[DFT-r2SCAN] amorphous mixed oxide of indium, gallium and zinc in the atomic proportions 1:3:2, O atom (bonded to 1 Ga and 2 Zn at 1.81 to 1.88 Å), pristine, quenched model 4 (remark: such values missed their lab check; a learned potential made the glass): C_Q (e²qQ/h) of ¹⁷O = 4.97 MHz, asymmetry parameter of the nuclear quadrupole interaction = 0.38